rev-vdW-DF2 gives surface-bound (CH3)3CNH on silicon-terminated tetragonal WSi2(112) a minimum bond length from adsorbed-species nitrogen to surface silicon of 1.73 angstrom, a maximum C-C bond length within the adsorbate of 1.54 angstrom and an intramolecular C–N bond length of the adsorbed species of 1.48 angstrom.
r2SCAN+rVV10 predicts that nitrogen adatom on fluorine-terminated silicon (100)-(2×1) with one fluorine atom on each dimer atom (coverage of 0.85 nm⁻²) (remark: the gap nearly closes, so it's sensitive to the cell and method; a bond of the surface opens) has a min. d(N–Si), adsorbate N to surface Si of 1.65 angstrom.
rev-vdW-DF2 predicts that the SiCl3N(C(CH3)(NCH3))(CH3) adsorbate on Si-terminated CoSi2(111) (remark: a lower, chelated state may have been missed) has a minimum bond length from adsorbed-species nitrogen to surface silicon of 1.88 angstrom, a minimum bond length from adsorbed-species nitrogen to surface cobalt of 2.06 angstrom, a minimum bond length from adsorbed-species carbon to surface silicon of 2.05 angstrom, a largest C-N bond length inside the adsorbate of 1.51 angstrom, a d(C–C) in the adsorbate of 1.53 angstrom and an intramolecular N–Si bond length of the adsorbed species of 1.72 angstrom.
r2SCAN+rVV10 gives SiMe3(NMe2) adsorbed on dried amorphous SiO2, with strained, exposed Si and 1.4 free OH per nm² (undissociated, 0.69 molecules/nm²) (remark: one small patch, and a learned potential made the glass; the surface is metastable, as it has a lower form) a min. d(N–Si), adsorbate N to surface Si of 1.94 angstrom, a largest adsorption-induced change in Si-N bond length of 0.133 angstrom, a largest adsorption-induced change in C-N bond length of 0.054 angstrom and a largest adsorption-induced change in Si-C bond length of -0.022 angstrom.
rev-vdW-DF2 gives NO adsorbed on Si-terminated ZrSi2(021) (axes c < a < b) (remark: the surface itself rearranges) a minimum bond length from adsorbed-species nitrogen to surface silicon of 1.82 angstrom, a minimum bond length from adsorbed-species nitrogen to surface zirconium of 2.26 angstrom, a minimum bond length from adsorbed-species oxygen to surface silicon of 1.78 angstrom, a minimum bond length from adsorbed-species oxygen to surface zirconium of 2.29 angstrom and an intramolecular N–O bond length of the adsorbed species of 1.55 angstrom.
rev-vdW-DF2 gives the SiCl2N(CH3)2 adsorbate on the Co/Si-terminated CoSi(100) facet a minimum bond length from adsorbed-species nitrogen to surface silicon of 2.01 angstrom, a minimum bond length from adsorbed-species silicon to surface cobalt of 2.18 angstrom, a shortest bond between an Si atom of the adsorbate and an Si atom of the surface of 2.75 angstrom, a minimum bond length from adsorbed-species chlorine to surface cobalt of 2.45 angstrom, a largest C-N bond length inside the adsorbate of 1.49 angstrom and an intramolecular N–Si bond length of the adsorbed species of 1.89 angstrom.
rev-vdW-DF2 predicts that surface-bound SiCl2N(CH3)2 on silicon-terminated tetragonal MoSi2(112) has a minimum bond length from adsorbed-species nitrogen to surface silicon of 1.94 angstrom, a minimum bond length from adsorbed-species silicon to surface molybdenum of 2.50 angstrom, a shortest bond between an Si atom of the adsorbate and an Si atom of the surface of 2.64 angstrom, an intramolecular C–N bond length of the adsorbed species of 1.49 angstrom, an intramolecular N–Si bond length of the adsorbed species of 1.92 angstrom and a largest Si-Cl bond length inside the adsorbate of 2.13 angstrom.
rev-vdW-DF2 predicts that SiClN(CH3)2/PtSi(011), Si-terminated, axes b < a < c has a minimum bond length from adsorbed-species nitrogen to surface silicon of 1.94 angstrom, a shortest bond between an Si atom of the adsorbate and an Si atom of the surface of 2.32 angstrom, a minimum bond length from adsorbed-species silicon to surface platinum of 2.37 angstrom, an intramolecular C–N bond length of the adsorbed species of 1.49 angstrom, an intramolecular N–Si bond length of the adsorbed species of 1.92 angstrom and an intramolecular Si–Cl bond length of the adsorbed species of 2.07 angstrom.
rev-vdW-DF2 gives CH3NH2 adsorbed on Si-terminated IrSi(011) (axes b < a < c) a minimum bond length from adsorbed-species nitrogen to surface silicon of 1.95 angstrom, an intramolecular C–H bond length of the adsorbed species of 1.10 angstrom, an intramolecular C–N bond length of the adsorbed species of 1.49 angstrom and an intramolecular N–H bond length of the adsorbed species of 1.03 angstrom.
rev-vdW-DF2 gives surface-bound CH3CH(CH3)N on silicon-terminated NiSi2(111) a minimum bond length from adsorbed-species nitrogen to surface silicon of 1.88 angstrom, a minimum bond length from adsorbed-species nitrogen to surface nickel of 2.12 angstrom, a maximum C-C bond length within the adsorbate of 1.53 angstrom and an intramolecular C–N bond length of the adsorbed species of 1.50 angstrom.
RPBE predicts that NH3 on clean NiSi(010) (Pnma setting, b the shortest axis) (undissociated, 0.89 molecules/nm²) (remark: the thin slab distorts; the surface is metastable, as it has a lower form) has a min. d(N–Si), adsorbate N to surface Si of 2.01 angstrom.
rev-vdW-DF2 gives surface-bound SiI2N(CH3)2 on silicon-terminated NbSi2(10-12) (remark: some starts fell apart, so it may be short-lived) a minimum bond length from adsorbed-species nitrogen to surface silicon of 2.01 angstrom, a minimum bond length from adsorbed-species silicon to surface niobium of 2.54 angstrom, a shortest bond between an Si atom of the adsorbate and an Si atom of the surface of 2.77 angstrom, a minimum bond length from adsorbed-species iodine to surface niobium of 3.15 angstrom, a largest C-N bond length inside the adsorbate of 1.49 angstrom and an intramolecular N–Si bond length of the adsorbed species of 1.90 angstrom.
rev-vdW-DF2 gives NO on Si-terminated C54-TiSi2(111) a minimum bond length from adsorbed-species nitrogen to surface silicon of 1.78 angstrom, a minimum bond length from adsorbed-species nitrogen to surface titanium of 2.08 angstrom, a minimum bond length from adsorbed-species oxygen to surface silicon of 1.80 angstrom, a minimum bond length from adsorbed-species oxygen to surface titanium of 2.12 angstrom and an intramolecular N–O bond length of the adsorbed species of 1.48 angstrom.
rev-vdW-DF2 predicts that SiHN(C(CH3)(NCH3))(CH3) adsorbed on Si-terminated MnP-type RhSi(011) (axes b < a < c) has a minimum bond length from adsorbed-species nitrogen to surface silicon of 1.86 angstrom, a minimum bond length from adsorbed-species silicon to surface rhodium of 2.29 angstrom, a largest C-N bond length inside the adsorbate of 1.47 angstrom, a d(C–C) in the adsorbate of 1.50 angstrom, an intramolecular N–Si bond length of the adsorbed species of 1.84 angstrom and an intramolecular Si–H bond length of the adsorbed species of 1.50 angstrom.
rev-vdW-DF2 gives NO on a ScSi(010) surface terminated by both Sc and Si atoms (indexed with c < a < b) a minimum bond length from adsorbed-species nitrogen to surface silicon of 1.78 angstrom, a minimum bond length from adsorbed-species nitrogen to surface scandium of 2.38 angstrom, a minimum bond length from adsorbed-species oxygen to surface scandium of 2.15 angstrom and an intramolecular N–O bond length of the adsorbed species of 1.58 angstrom.
rev-vdW-DF2 predicts that SiHN(CH3)2 adsorbate on Ru/Si-terminated RuSi(110) in the CsCl structure has a minimum bond length from adsorbed-species nitrogen to surface silicon of 2.00 angstrom, a minimum bond length from adsorbed-species silicon to surface ruthenium of 2.39 angstrom, a shortest bond between an Si atom of the adsorbate and an Si atom of the surface of 2.60 angstrom, an intramolecular C–N bond length of the adsorbed species of 1.48 angstrom, an intramolecular N–Si bond length of the adsorbed species of 1.88 angstrom and an intramolecular Si–H bond length of the adsorbed species of 1.51 angstrom.
rev-vdW-DF2 gives atomic nitrogen adsorbed on the Si-terminated (210) surface of HfSi (b < c < a setting) a minimum bond length from adsorbed-species nitrogen to surface silicon of 1.77 angstrom and a minimum bond length from adsorbed-species nitrogen to surface hafnium of 2.06 angstrom.
rev-vdW-DF2 gives surface-bound (CH3)3CNH on silicon-terminated TaSi2(10-12) a minimum bond length from adsorbed-species nitrogen to surface silicon of 1.82 angstrom, a minimum bond length from adsorbed-species nitrogen to surface tantalum of 2.31 angstrom, a maximum C-C bond length within the adsorbate of 1.53 angstrom and an intramolecular C–N bond length of the adsorbed species of 1.52 angstrom.